Au2SnBi in No. 59, (100) face, 8.8 Å film
functional: HISS+SOC
remark: doubtful: it includes the strain energy of another functional's geometry
surface energy per unit area: 0.63 J m-2

Ta2Hf2C3 in No. 12
functional: SevenNet-l3i5 (machine-learned potential)
volume: 13.3 A^3/atom

Ir4Co in I4/m, (110) surface, 8.4 Å film
functional: HSE12s
density of electronic states g(E) within roughly 0.2 eV on either side of the Fermi level: 0.595 states/eV per atom
spin polarization P close to the Fermi level: -5.86 %
highest spin magnetic moment among all atomic sites: 2.526 μB

MgScPt in P-62m
functional: HSE03
calculated energy band gap: 0.00 eV